Formula  Case  Method  Remark  Result
hydroxylated α-cristobalite SiO2(101) (single silanols, 4.9 OH/nm²)  O atom (in CrHO3; bonded to H and Cr; accepting an H bond from O, donating an H bond to O) of the adsorbed product of the step O-CrO2Cl* + H2O → O-CrO2(OH)* + HCl (earlier: CrO2Cl2 binds at O-H and loses Cl as HCl), surface coverage 0.61 nm⁻²  r²SCAN ΔSCF on r²SCAN+rVV10 geometries  not checked against measurements; the product may have lower forms  initial-state component of the O 1s binding energy shift with respect to O bound to Cr in gaseous CrO2Cl2 -1.00 eV
hexagonal La2O3(0001) hydroxylated to 10.0 OH groups/nm²  surface O atom (bonded to H and 2 La, and to C of the adsorbate; donating an H bond to O; 0.1 Å above the adsorbate-free surface's top heavy atom) beside intact adsorbed HCOOH, surface coverage 0.83 nm⁻²  r²SCAN ΔSCF on r²SCAN+rVV10 geometries  its lab check passed, but had no case like this; one of several forms of this termination; the surface is metastable, as it has a lower form; the substrate's O line converged slowly; at best metastable, as a reacted form is lower; a bond of the surface opens  initial-state O 1s chemical shift referenced to the substrate signal 2.56 eV
hydroxylated wurtzite ZnO(0001), with 5.6 bridging OH per nm²  O atom (bonded to H and O, and to Zn of the surface; donating an H bond to O; one of 2 alike) of intact adsorbed H2O2, coverage 0.92 per nm²  r²SCAN ΔSCF on r²SCAN+rVV10 geometries  not checked against measurements; the slab has an unscreened polarization field; at best metastable, as a reacted form is lower; a bond of the surface opens  initial-state contribution to the O 1s XPS shift relative to O bonded to H and O in the isolated H2O2 molecule -2.10 eV
amorphous HfO2 with 6.7 OH per nm²  O atom (in CH3O3S; bonded to S, and to Hf of the surface; one of 2 alike) of reacted MeSO3H (split into CH3O3S (on Hf) and H (on O)), coverage 0.84 per nm²  r²SCAN ΔSCF on r²SCAN+rVV10 geometries  not checked against measurements; one small patch, and a learned potential made the glass; other products may be lower  initial-state part of the O 1s shift (relative to O bonded to S in gaseous MeSO3H) -0.42 eV